Simulation summary

amorphous InGaZnO4 cooled from the melt at 270 K/ps, H atom (neighbours Ga at 1.57 Å (which has 3 O), Ga at 2.03 Å (4 O); nearest O at 2.39 and 2.60 Å) at interstitial H (charge -1; as H on metal; nearest metals Ga at 1.6 Å, Ga at 2.0 Å, In at 2.6 Å, Zn at 3.5 Å and Zn at 3.5 Å) | HSE06 on r2SCAN geometries (remark: such values missed their lab check, which had only other elements; a learned potential made the glass; usually not the lowest form at this charge) | C_Q(²H) 0.077 MHz | quadrupolar asymmetry 0.26